With rev-vdW-DF2, we obtain for MoF₅* + Zn* → MoF₄* + ZnF* on Mo(110) (14.3 Zn/nm² precoverage) (lateral cell area: 1.12 nm²) (remark: this method missed its lab check on clean surfaces' barriers; the saddle has no imaginary mode on a rigid slab; the barrier may be too low, as DFT didn't follow the whole path; a lower minimum lies just before the saddle; DFT didn't follow the whole path; the top lies below the separated reactants or products) an activation energy relative to the separately adsorbed reactants of -0.05 eV. With rev-vdW-DF2, we obtain for the reaction Cu(hfac)* + H* → Cu* + Hhfac* on Al/Cu-terminated θ-CuAl2(101) (Hhfac: hexafluoroacetylacetone (enol), hfac: hexafluoroacetylacetonate) (remark: this method missed its lab check; the saddle is only one stage's, and another may be higher; a lower path, on which other bonds change too, may exist; the barrier may be far too high, as the path may not begin at the reactant's lowest pose; DFT didn't follow the whole path) an activation energy relative to the separately adsorbed reactants of 2.04 eV. With rev-vdW-DF2, we obtain for RhF₆* + Si* → RhF₅* + SiF* on Rh(111) (9.9 Si/nm² precoverage) (lateral cell area: 1.01 nm²) (remark: this method missed its lab check on clean surfaces' barriers; an adsorbed state may be short-lived; it may split as it lands; the surface itself rearranges; only an estimate, as no saddle converged) an activation energy relative to the separately adsorbed reactants of 0.67 eV. With optB88-vdW//rev-vdW-DF2, we obtain for the reaction Zr(CH3)* + H* → Zr* + CH4* on Al-terminated D023-ZrAl3(110) (remark: the same calculation in rev-vdW-DF2 missed its lab check; the saddle is only one stage's, and another may be higher; a lower minimum lies just before the saddle; DFT didn't follow the whole path) an activation energy relative to the separately adsorbed reactants of 0.55 eV.